Computed values

- Al5P2As2Sb [R3m], (11-20) surface plane, 4.0 Å thick film: HSE12 ionization potential (IP) 6.27 eV
- B4P2AsSb [P-4m2], neutral vacancy on the As sublattice, calculated in a cell of 32 atoms: r2SCAN+D4 calculated HOMO-LUMO gap 0.000 eV
- K2Pd2CoS4 [Fmmm], (110) surface, 5.3 Å film: DFT (r2SCAN) ionization potential (IP) 3.38 eV
- Be2C (beryllium carbide) [Fm-3m]: PET-MAD-S 1.6 (machine-learned potential) polycrystalline shear modulus in the Voigt-Reuss-Hill approximation 222.7 GPa, polycrystalline Young's modulus (Hill) 470.9 GPa, single-crystal elastic constant C11 539.1 GPa, single-crystal elastic constant C12 -3.64 GPa, single-crystal elastic constant C44 195.2 GPa, VRH Poisson's ratio 0.057 [expt.: Young's modulus = 350 GPa (cubic, 293 K), Poisson's ratio = 0.1]
- HfSiC2 [Pmc2_1], (010) surface plane, 12.4 Å thick film: DFT (PBEsol) calculated electronic band gap 0.32 eV
- Y3Te2Se [I4/mmm], (100) surface plane, 8.4 Å thick film: DFT (PBEsol) surface formation energy 0.85 J/m2
- Y-Ru-Al compound YRuAl11 [P-1], neutral N at an interstitial site, 26-atom supercell, referenced to the pure elements: DFT-LDA (remark: doubtful: it includes the strain energy of another functional's geometry) defect formation enthalpy ΔH_f -2.93 eV
- Pt3S2TeSe3, 2D sheet: DFT (PBEsol) (remark: doubtful) ionization potential (IP) 5.54 eV